First-principles data

- Sc2MnLuNaF12 [P1, triclinic]: r²SCAN formation energy from the elements -3.87 eV atom⁻¹
- FeBr2F [P42/mmc, tetragonal]: r2SCAN+rVV10 formation energy from the elements -1.30 eV atom⁻¹
- CoZnSi2O6 [R3, rhombohedral]: r2SCAN+U formation energy from the elements -2.38 eV atom⁻¹
- In2HgO4 [Fd-3m, cubic]: r2SCAN+rVV10 formation energy from the elements -1.47 eV atom⁻¹